DFT results

According to r2SCAN, a Ti2Pr2O5S2(107) slab (I4/mmm) (top layer S, then PrO, Ti, S, O, O, O, PrO and Ti, from the bulk band edges) (remark: 4f levels left out) has an ionisation energy of 6.62 eV. At the r2SCAN+rVV10 with HSE06 band edges level, gold in an interstitial position in 2H-MoS2 (P63/mmc) (in the growth that favours it most) (remark: further charges may be stable) shows a formation energy at the VBM for charge state +1 of 1.86 eV and a formation energy at the VBM for charge state 0 of 3.08 eV.